[HSE06] MgO in Fm-3m, Mn on Mg's site, charge +2, spin 3/2, about Oh symmetry, nucleus: Mn with 6 O at 1.93 Å, part of the defect and with the most spin (remark: transition-metal guests' couplings missed their lab check; the orbital term is left out, and may be large): ⁵⁵Mn A-tensor principal component (smallest in magnitude) = -122 MHz, intermediate-magnitude principal value of the ⁵⁵Mn hyperfine tensor = -122 MHz, largest-magnitude principal value of the ⁵⁵Mn hyperfine tensor = -122 MHz, core contribution to the isotropic hyperfine coupling A_iso(⁵⁵Mn) = -258 MHz